First-principles data

1. PaO2Br in Cmcm: r2SCAN+rVV10 b-axis hole effective mass 0.89 m_e, c-axis hole effective mass 1.5 m_e, a-axis hole effective mass 2.1 m_e
2. LiLaAmSbO6 in P-1: r2SCAN hole effective mass at 4° from the c* axis 8.8 m_e, effective hole mass along a direction 5° from the a axis 30 m_e
3. Mg2ZnAs2 in P3m1: r2SCAN hole effective mass in the ab plane 1.3 m_e, c-axis hole effective mass 0.19 m_e
4. monoclinic Ba5Bi2O11 in C2: r2SCAN b-axis hole effective mass 3.4 m_e, a-axis hole effective mass 4.4 m_e
5. tetragonal PdCs2Cl2F4 in I4/mmm: r2SCAN hole effective mass in the ab plane 3.9 m_e, c-axis hole effective mass 3.6 m_e
6. K2Na3OsO6 in C2/m: r2SCAN b-axis hole effective mass 13 m_e, m* of holes at 14° from the normal to (100) 17 m_e
7. monoclinic lead titanium oxide PbTiO3 in P2_1/c: r2SCAN b-axis hole effective mass 0.93 m_e, hole effective mass at 6° from the c axis 1.1 m_e, m* of holes at 6° from the normal to (100) 3.8 m_e
8. monoclinic calcium thorium zirconium phosphide Ca3Th2ZrP6 in C2/m: r2SCAN a-axis hole effective mass 0.40 m_e, b-axis hole effective mass 0.40 m_e, hole effective mass mh* normal to the (001) plane 0.70 m_e
9. CdVO3Cl in Pnma: r2SCAN b-axis hole effective mass 3.6 m_e, c-axis hole effective mass 6.9 m_e, a-axis hole effective mass 8.0 m_e
10. monoclinic rubidium lithium platinum oxide Rb3LiPtO4 in C2/c: r2SCAN hole mass 25° off [101] 6.6 m_e, b-axis hole effective mass 13 m_e
11. monoclinic FeBO3 in P2_1/c: r2SCAN+U hole mass 25° off [101] 3.0 m_e, b-axis hole effective mass 3.6 m_e, hole mass 18° off [10−1] 20 m_e
12. rhombohedral cesium copper hydride CsCuH2 in R-3m: r2SCAN hole effective mass in the ab plane 4.5 m_e, c-axis hole effective mass 7.0 m_e